hexagonal SiC (P6_3mc, #186), one Ti atom replacing one Si atom at the (5,3)-type triple Shockley SF on (0001), 4H polytype, Zhdanov notation read towards the Si face, charge state 0 by r²SCAN (VASP) => relaxation volume (far from the fault) 5.3 Å³
orthorhombic HfSi2 (Cmcm, #63), off-center substitutional O at the Si site, Si site, Wyckoff 4c, nearest neighbor Si, d_NN = 2.39 Å by DFT-r2SCAN => relaxation volume (216-site supercell) 1.7 Å³, distance from the defect atom to the nearest Si atom 1.74 Å, displacement of the O defect atom from the center of its site 0.90 Å, Bader charge of the O defect atom -1.53 e